Computed values

Compound	System	Theory	Remark	Electronic reaction energy [eV]	Reaction free energy with each gas at 1 bar (200 °C) [eV]	Reaction free energy with each gas at 1 bar (300 °C) [eV]	Reaction free energy with each gas at 1 bar (400 °C) [eV]
reaction Ru(acac)3(g) + 3 chd(g) → Ru(s) + 9/2 cyclo[CH2CH2CH2CH2CHCH](g) + 6 CO(g)	acac: acetylacetonate, chd: 1,3-cyclohexadiene	RPBE//rev-vdW-DF2	this method missed its lab check, putting depositions too far uphill	1.66	-3.25	-4.19	-5.12